Task: estimate the harmonic transition-state theory on optB88-vdW//rev-vdW-DF2 result for CH3* → CH2* + H* on D0₂₃-ZrAl3(110), Al-terminated (remark: the same calculation in rev-vdW-DF2 missed its lab check on barriers).
Answer: log10(k1/s⁻¹), forward step, T = 200 °C -0.9, log10(k1/s⁻¹), forward step, T = 300 °C 1.3, log10(k1/s⁻¹), forward step, T = 400 °C 2.9 and log₁₀(k_−1/s⁻¹), reverse step, per site with θ = 1 for each reacting adsorbate, T = 300 °C -0.1

Task: estimate the harmonic transition-state theory on r²SCAN+rVV10//rev-vdW-DF2 result for Ru(CH2CHCHCH2)(CO)3* → Ru(CH2CHCHCH2)(CO)2* + CO* on CH2CHCHCH2-precovered Ru(0001) (1.9 CH2CHCHCH2/nm²) (periodic surface cell of 1.59 square nanometres) (remark: the same calculation in rev-vdW-DF2 missed its lab check on clean surfaces' barriers; a ligand is bound by another atom than usual; may be too fast, as any rise to the separated fragments isn't counted).
Answer: log10(k1/s⁻¹), forward step, T = 200 °C 6.7, log10(k1/s⁻¹), forward step, T = 300 °C 7.9 and log10(k1/s⁻¹), forward step, T = 400 °C 8.8

Q: What does harmonic transition-state theory on RPBE//rev-vdW-DF2 give for the dissociation of SiH4* into SiH3* and H* on the Si-terminated C54 TiSi2(111) surface precovered with 10.3 Cl atoms/nm² (periodic surface cell of 1.36 square nanometres) (remark: the surface itself rearranges; the layer rearranges into a lower form than its reference; the layer has a lower arrangement that the search missed; counts from the reactant's rearranged layer; the top may be too high, as its layer is in a higher form than the reactant's; may include a further rebuilding of the surface; the reactant is unbound in this method, so this means little)?
A: The log10(k1/s⁻¹), forward step, T = 200 °C is -9.4, the log10(k1/s⁻¹), forward step, T = 300 °C is -6.0 and the log10(k1/s⁻¹), forward step, T = 400 °C is -3.5.

Task: estimate the harmonic transition-state theory on RPBE//rev-vdW-DF2 result for the reaction SiH3Cl* → SiH2Cl* + H* on Si-terminated IrSi(011) (axes b < a < c) precovered with 5.1 F per nm² (periodic surface cell of 1.57 square nanometres) (remark: it may split as it lands; the reactant is unbound in this method, so this means little).
Answer: log10(k1/s⁻¹), forward step, T = 200 °C 10.1, log10(k1/s⁻¹), forward step, T = 300 °C 10.4 and log10(k1/s⁻¹), forward step, T = 400 °C 10.7

Q: What does harmonic transition-state theory on rev-vdW-DF2 give for the elementary step SiH4* → SiH3* + H* on NiSi(111) (Ni/Si termination, CH2CHCH2 precoverage 1.7 nm⁻²) (periodic surface cell of 1.16 square nanometres) (remark: this method missed its lab check on clean surfaces' barriers; it may split as it lands)?
A: The log10(k1/s⁻¹), forward step, T = 200 °C is 11.4, the log10(k1/s⁻¹), forward step, T = 300 °C is 11.5 and the log10(k1/s⁻¹), forward step, T = 400 °C is 11.6.

Q: What does harmonic transition-state theory on RPBE//rev-vdW-DF2 give for the reaction SiCH3* → CH3* + Si* on Si-terminated TaSi2(10-12) precovered with 11.8 Si per nm² (periodic surface cell of 1.53 square nanometres) (remark: the surface itself rearranges; the barrier may be too high, as the path starts above the reactants' lowest state)?
A: The log10(k1/s⁻¹), forward step, T = 200 °C is -8.6, the log10(k1/s⁻¹), forward step, T = 300 °C is -4.8, the log10(k1/s⁻¹), forward step, T = 400 °C is -2.2 and the log₁₀(k_−1/s⁻¹), reverse step, per site with θ = 1 for each reacting adsorbate, T = 300 °C is -8.2.

Task: estimate the harmonic transition-state theory on RPBE//rev-vdW-DF2 result for the elementary step RhF6* → RhF5* + F* on Zn-covered Rh(111) with 15.9 preadsorbed Zn atoms per nm² (periodic surface cell of 1.01 square nanometres) (remark: it may split as it lands; may be too fast, as any rise to the separated fragments isn't counted; further bonds break past the saddle).
Answer: log10(k1/s⁻¹), forward step, T = 200 °C 11.0, log10(k1/s⁻¹), forward step, T = 300 °C 11.4 and log10(k1/s⁻¹), forward step, T = 400 °C 11.7

Q: What does harmonic transition-state theory on optB88-vdW//rev-vdW-DF2 give for the elementary step *AlH3(N(CH3)3) → *AlH3 + *N(CH3)3 on the Al termination of Ni2Al3(10-11) (remark: the same calculation in rev-vdW-DF2 missed its lab check on barriers; the barrier may be too low, as DFT didn't follow the whole path)?
A: The log10(k1/s⁻¹), forward step, T = 200 °C is 3.5, the log10(k1/s⁻¹), forward step, T = 300 °C is 5.3, the log10(k1/s⁻¹), forward step, T = 400 °C is 6.6, the log₁₀(k_−1/s⁻¹), reverse step, per site with θ = 1 for each reacting adsorbate, T = 300 °C is 4.9 and the base-10 logarithm of the reactive sticking coefficient at 300 °C is 0.0.

Task: estimate the harmonic transition-state theory on rev-vdW-DF2 result for the reaction Sc(Me-amd)Cp2* → Sc(Me-amd)(Cp)* + (Cp)* on Al/Sc-terminated Al3Sc(111) precovered with 3.4 C2H5 per nm² (2.03 nm² cell, Me-amd: N,N'-dimethylacetamidinate) (remark: this method missed its lab check on clean surfaces' barriers; may be too fast, as any rise to the separated fragments isn't counted).
Answer: log10(k1/s⁻¹), forward step, T = 200 °C 0.1, log10(k1/s⁻¹), forward step, T = 300 °C 2.1 and log10(k1/s⁻¹), forward step, T = 400 °C 3.5

Task: estimate the harmonic transition-state theory on rev-vdW-DF2 result for the reaction O2* → 2 O* on Si-terminated HfSi(210) (axes b < c < a) (remark: this method missed its lab check on barriers; it probably has a faster way to split; the saddle is mainly another motion than the bond's breaking).
Answer: log10(k1/s⁻¹), forward step, T = 200 °C 11.9, log10(k1/s⁻¹), forward step, T = 300 °C 12.0, log10(k1/s⁻¹), forward step, T = 400 °C 12.1, log₁₀(k_−1/s⁻¹), reverse step, per site with θ = 1 for each reacting adsorbate, T = 300 °C -35.5 and base-10 logarithm of the reactive sticking coefficient at 300 °C 0.0

Q: What does harmonic transition-state theory on rev-vdW-DF2 give for the reaction Cu(hfac)(vtms)* → Cu(vtms)* + hfac* on Al-terminated θ-CuAl2(001) precovered with 5.5 C2H5 per nm² (1.83 nm² cell, hfac: hexafluoroacetylacetonate, vtms: vinyltrimethylsilane, SiC5H12) (remark: this method missed its lab check on clean surfaces' barriers; the surface itself rearranges; it may split as it lands; the layer rearranges into a higher form than its reference, and a lower one may exist; no saddle was found on the path; may be too fast, as any rise to the separated fragments isn't counted)?
A: The log10(k1/s⁻¹), forward step, T = 200 °C is -0.8, the log10(k1/s⁻¹), forward step, T = 300 °C is 1.4 and the log10(k1/s⁻¹), forward step, T = 400 °C is 2.9.

Task: estimate the harmonic transition-state theory on RPBE//rev-vdW-DF2 result for the reaction Co(cyclo[C(CHCH3)CHCHCHCH])* → Co* + cyclo[C(CHCH3)CHCHCHCH]* on Co/Si-terminated CoSi2(110) (remark: the surface itself rearranges).
Answer: log10(k1/s⁻¹), forward step, T = 200 °C 10.3, log10(k1/s⁻¹), forward step, T = 300 °C 11.0 and log10(k1/s⁻¹), forward step, T = 400 °C 11.5

Task: estimate the harmonic transition-state theory on rev-vdW-DF2 result for the reaction MoH2(Cp)* → MoH2* + (Cp)* on Si-terminated Mo5Si3(110) (remark: this method missed its lab check on barriers; the saddle has no imaginary mode on a rigid slab; the barrier may be far too high, as the path may not begin at the reactant's lowest pose).
Answer: log10(k1/s⁻¹), forward step, T = 200 °C -12.5, log10(k1/s⁻¹), forward step, T = 300 °C -8.0, log10(k1/s⁻¹), forward step, T = 400 °C -4.9 and log₁₀(k_−1/s⁻¹), reverse step, per site with θ = 1 for each reacting adsorbate, T = 300 °C 10.9

Q: What does harmonic transition-state theory on rev-vdW-DF2 give for CH3OH* → CH3* + OH* on PF3-precovered Ir(111) (2.9 PF3/nm²) (periodic surface cell of 1.03 square nanometres) (remark: this method missed its lab check on clean surfaces' barriers)?
A: The log10(k1/s⁻¹), forward step, T = 200 °C is -6.3, the log10(k1/s⁻¹), forward step, T = 300 °C is -2.9, the log10(k1/s⁻¹), forward step, T = 400 °C is -0.4, the log₁₀(k_−1/s⁻¹), reverse step, per site with θ = 1 for each reacting adsorbate, T = 300 °C is -3.9 and the log10 of the reactive sticking coefficient at 300 °C, neglecting site blocking by the layer is -13.2.

Task: estimate the harmonic transition-state theory on r²SCAN+rVV10//rev-vdW-DF2 result for H elimination from adsorbed SiH3Cl to adsorbed SiH2Cl on Si-terminated RhSi(011) (MnP-type, lattice axes b < a < c) carrying 15.2 F/nm² (periodic surface cell of 1.58 square nanometres) (remark: the same calculation in rev-vdW-DF2 missed its lab check on clean surfaces' barriers; the surface itself rearranges; the layer rearranges into a lower form than its reference; an adsorbed state may be short-lived; the layer has a lower arrangement that the search missed; counts from the reactant's rearranged layer; the top may be too high, as its layer is in a higher form than the reactant's; may include a further rebuilding of the surface; the layer is metastable; a lower path, on which other bonds change too, may exist; only an estimate, as no saddle converged; may be too fast, as any rise to the separated fragments isn't counted; a reactant or product has no intact minimum).
Answer: log10(k1/s⁻¹), forward step, T = 200 °C -7.5, log10(k1/s⁻¹), forward step, T = 300 °C -4.4 and log10(k1/s⁻¹), forward step, T = 400 °C -2.3

Q: What does harmonic transition-state theory on r²SCAN+rVV10//rev-vdW-DF2 give for the elementary step SiH2I2* → SiHI2* + H* on tetragonal WSi2(112) (Si termination) with CH3 pre-adsorbed at 4.8 per nm² (periodic surface cell of 1.24 square nanometres) (remark: the same calculation in rev-vdW-DF2 missed its lab check on clean surfaces' barriers; the surface itself rearranges; the layer rearranges into a higher form than its reference, and a lower one may exist)?
A: The log10(k1/s⁻¹), forward step, T = 200 °C is 0.7, the log10(k1/s⁻¹), forward step, T = 300 °C is 2.8, the log10(k1/s⁻¹), forward step, T = 400 °C is 4.3, the log₁₀(k_−1/s⁻¹), reverse step, per site with θ = 1 for each reacting adsorbate, T = 300 °C is 0.3 and the log10 of the reactive sticking coefficient at 300 °C, neglecting site blocking by the layer is -11.3.

Q: What does harmonic transition-state theory on r²SCAN+rVV10//rev-vdW-DF2 give for the reaction Al(CH3CH(CH2)CH3)2(Me-amd)* → Al(CH3CH(CH2)CH3)(Me-amd)* + CH3CH(CH2)CH3* on Al-terminated NiAl(100) (Me-amd: N,N'-dimethylacetamidinate) (remark: the same calculation in rev-vdW-DF2 missed its lab check on barriers; the saddle is mainly another motion than the bond's breaking)?
A: The log10(k1/s⁻¹), forward step, T = 200 °C is 11.9, the log10(k1/s⁻¹), forward step, T = 300 °C is 12.0, the log10(k1/s⁻¹), forward step, T = 400 °C is 12.1, the log₁₀(k_−1/s⁻¹), reverse step, per site with θ = 1 for each reacting adsorbate, T = 300 °C is 3.1 and the base-10 logarithm of the reactive sticking coefficient at 300 °C is 0.0.

Q: What does harmonic transition-state theory on rev-vdW-DF2 give for the reaction Ni(CH2CHCH2)(Cp)* + O* → Ni(CH2CHCH2)* + cyclo[CH(O)CHCHCHCH]* on Ni(111) (remark: this method missed its lab check on barriers; the path may rise further; a lower minimum lies just before the saddle; only an estimate, as no saddle converged)?
A: The log10 of the forward rate constant in s⁻¹ at 200 °C, per site at unit coverages is 8.7, the log10 of the forward rate constant in s⁻¹ at 300 °C, per site at unit coverages is 9.3 and the log10 of the forward rate constant in s⁻¹ at 400 °C, per site at unit coverages is 9.7.

Q: What does harmonic transition-state theory on rev-vdW-DF2 give for the decomposition of SiHCl3* to SiCl3* + H* over silicon-terminated NbSi2(10-12) with preadsorbed fluorine (16.3 atoms/nm²) (periodic surface cell of 1.53 square nanometres) (remark: this method missed its lab check on clean surfaces' barriers; the surface itself rearranges; the layer has a lower arrangement that the search missed; the barrier may be too high, as the path starts above the reactants' lowest state; the layer rearranges into a higher form than its reference, and a lower one may exist; may include a further rebuilding of the surface; may be too fast, as any rise to the separated fragments isn't counted)?
A: The log10(k1/s⁻¹), forward step, T = 200 °C is -24.0, the log10(k1/s⁻¹), forward step, T = 300 °C is -17.8 and the log10(k1/s⁻¹), forward step, T = 400 °C is -13.4.

Task: estimate the harmonic transition-state theory on r²SCAN+rVV10//rev-vdW-DF2 result for the elementary step SiH2I2* → SiH2I* + I* on tetragonal MoSi2(112) (Si termination) with CO pre-adsorbed at 9.7 per nm² (periodic surface cell of 1.24 square nanometres) (remark: the same calculation in rev-vdW-DF2 missed its lab check on clean surfaces' barriers; the surface itself rearranges; the layer rearranges into a lower form than its reference; an adsorbed state may be short-lived; the layer has a lower arrangement that the search missed; the barrier may be too high, as the path starts above the reactants' lowest state; counts from the reactant's rearranged layer; the top may be too high, as its layer is in a higher form than the reactant's; may include a further rebuilding of the surface).
Answer: log10(k1/s⁻¹), forward step, T = 200 °C -12.0, log10(k1/s⁻¹), forward step, T = 300 °C -7.8 and log10(k1/s⁻¹), forward step, T = 400 °C -4.8

Q: What does harmonic transition-state theory on rev-vdW-DF2 give for the reaction Al(CH3)* → Al* + CH3* on Al-terminated γ-TiAl(110) precovered with 15.3 Al per nm² (periodic surface cell of 1.37 square nanometres) (remark: this method missed its lab check on clean surfaces' barriers)?
A: The log10(k1/s⁻¹), forward step, T = 200 °C is 5.3, the log10(k1/s⁻¹), forward step, T = 300 °C is 6.6, the log10(k1/s⁻¹), forward step, T = 400 °C is 7.5 and the log₁₀(k_−1/s⁻¹), reverse step, per site with θ = 1 for each reacting adsorbate, T = 300 °C is 6.3.

Task: estimate the harmonic transition-state theory on RPBE//rev-vdW-DF2 result for TaBr5* ⟶ TaBr4* + Br* on a 7.2 nm⁻² Br-precovered, Al-terminated Al3Ta(110) surface (periodic surface cell of 1.4 square nanometres) (remark: the surface itself rearranges; the layer has a lower arrangement that the search missed; the layer rearranges into a higher form than its reference, and a lower one may exist; may include a further rebuilding of the surface; only an estimate, as no saddle converged; may be too fast, as any rise to the separated fragments isn't counted; the reactant is unbound in this method, so this means little).
Answer: log10(k1/s⁻¹), forward step, T = 200 °C -1.7, log10(k1/s⁻¹), forward step, T = 300 °C 0.8 and log10(k1/s⁻¹), forward step, T = 400 °C 2.6

Task: estimate the harmonic transition-state theory on r²SCAN+rVV10//rev-vdW-DF2 result for CH3CH2CH2CH3* → CH3CH2CH2CH2* + H* on Al/Ru-terminated RuAl(110) (remark: the same calculation in rev-vdW-DF2 missed its lab check on barriers; the slab's lower magnetic state isn't used).
Answer: log10(k1/s⁻¹), forward step, T = 200 °C 6.8, log10(k1/s⁻¹), forward step, T = 300 °C 7.7, log10(k1/s⁻¹), forward step, T = 400 °C 8.4, log₁₀(k_−1/s⁻¹), reverse step, per site with θ = 1 for each reacting adsorbate, T = 300 °C 4.5 and base-10 logarithm of the reactive sticking coefficient at 300 °C -1.7

Task: estimate the harmonic transition-state theory on optB88-vdW//rev-vdW-DF2 result for Al(C2H5)3* + CuI* -> Al(C2H5)3I* + Cu* on Al/Cu-terminated η2 CuAl (001) (lattice parameters b < c < a) (remark: the same calculation in rev-vdW-DF2 missed its lab check on barriers; only an estimate, as no saddle converged).
Answer: log10 of the forward rate constant in s⁻¹ at 200 °C, per site at unit coverages 6.9, log10 of the forward rate constant in s⁻¹ at 300 °C, per site at unit coverages 7.8, log10 of the forward rate constant in s⁻¹ at 400 °C, per site at unit coverages 8.5 and log₁₀(k_−1/s⁻¹), reverse step, per site with θ = 1 for each reacting adsorbate, T = 300 °C 12.4

Task: estimate the harmonic transition-state theory on rev-vdW-DF2 result for the reaction Mo(PhEt)2* → Mo(PhEt)* + PhEt* on Mo(110) precovered with 9.1 H per nm² (1.75 nm² cell, PhEt: ethylbenzene) (remark: this method missed its lab check on clean surfaces' barriers; the path may rise further; only an estimate, as no saddle converged; may be too fast, as any rise to the separated fragments isn't counted).
Answer: log10(k1/s⁻¹), forward step, T = 200 °C -0.4 and log10(k1/s⁻¹), forward step, T = 300 °C 1.9

Task: estimate the harmonic transition-state theory on optB88-vdW//rev-vdW-DF2 result for SiH2F2* → SiHF2* + H* on Si/Ti-terminated Ti5Si3(0001) (remark: the same calculation in rev-vdW-DF2 missed its lab check on barriers; the program warned about an electronic state).
Answer: log10(k1/s⁻¹), forward step, T = 200 °C 5.8, log10(k1/s⁻¹), forward step, T = 300 °C 7.2, log10(k1/s⁻¹), forward step, T = 400 °C 8.2, log₁₀(k_−1/s⁻¹), reverse step, per site with θ = 1 for each reacting adsorbate, T = 300 °C -0.9 and base-10 logarithm of the reactive sticking coefficient at 300 °C 0.0

Q: What does harmonic transition-state theory on rev-vdW-DF2 give for the reaction Hf(MeCp)2(NH)* → Hf(MeCp)2N* + H* on Hf/N-terminated HfN(100) (remark: this method missed its lab check on barriers; an adsorbate's ring lies on the surface, and has nearly left its metal)?
A: The log10(k1/s⁻¹), forward step, T = 200 °C is -4.3, the log10(k1/s⁻¹), forward step, T = 300 °C is -1.3, the log10(k1/s⁻¹), forward step, T = 400 °C is 0.9 and the log₁₀(k_−1/s⁻¹), reverse step, per site with θ = 1 for each reacting adsorbate, T = 300 °C is -0.1.

Task: estimate the harmonic transition-state theory on r²SCAN+rVV10//rev-vdW-DF2 result for Ni(CH2CHCH2)2_ad → Ni(CH2CHCH2)(CH2CCH2)_ad + H_ad on δ-Ni2Si (100) (Ni-terminated, axes b < a < c) (remark: the same calculation in rev-vdW-DF2 missed its lab check on barriers).
Answer: log10(k1/s⁻¹), forward step, T = 200 °C 3.9, log10(k1/s⁻¹), forward step, T = 300 °C 5.5 and log10(k1/s⁻¹), forward step, T = 400 °C 6.6

Q: What does harmonic transition-state theory on r²SCAN+rVV10//rev-vdW-DF2 give for the reaction MoOBr* → MoBr* + O* on Mo/N-terminated β-Mo2N(001) (remark: the same calculation in rev-vdW-DF2 missed its lab check on barriers)?
A: The log10(k1/s⁻¹), forward step, T = 200 °C is -5.5, the log10(k1/s⁻¹), forward step, T = 300 °C is -2.2, the log10(k1/s⁻¹), forward step, T = 400 °C is 0.0 and the log₁₀(k_−1/s⁻¹), reverse step, per site with θ = 1 for each reacting adsorbate, T = 300 °C is 9.1.

Q: What does harmonic transition-state theory on RPBE//rev-vdW-DF2 give for AlH(CH3)2(ads) → AlH(CH3)(ads) + CH3(ads) on RhAl(110) (Al/Rh termination, Al precoverage 15.8 nm⁻²) (periodic surface cell of 1.01 square nanometres) (remark: the surface itself rearranges)?
A: The log10(k1/s⁻¹), forward step, T = 200 °C is 12.0, the log10(k1/s⁻¹), forward step, T = 300 °C is 12.1, the log10(k1/s⁻¹), forward step, T = 400 °C is 12.2 and the base-10 logarithm of the reactive sticking coefficient at 300 °C is 0.0.